Calculated properties

Formula; Symmetry; System; Method; Remark; Result
Ag2ZnSiTe4; I-42m; -; r2SCAN meta-GGA; -; volume 30.0 Å³ per atom
Li3NbS4; P-43m; -; r2SCAN meta-GGA; without LO-TO splitting; highest zone-center phonon frequency 485 cm⁻¹
L12 MnNi3; Pm-3m; -1% uniaxial strain along [001]; DFT (PBEsol); -; lowest optical phonon at the zone centre (negative if imaginary) 219.8 cm⁻¹
BaCaCdAs2; Cmc21; -; PET-MAD-S 1.6 (machine-learned potential); -; formation energy -1.19 eV per atom